Calculated properties

- Mo1 N2 W1 in P3m1: DFT (r2SCAN) lattice constant a 2.848 Å, lattice constant c 23.02 Å
- O4 Ru1 Ti1(100) surface in P-42_1m, 7.0 Å film: DFT (r2SCAN) calculated band gap 0.0 eV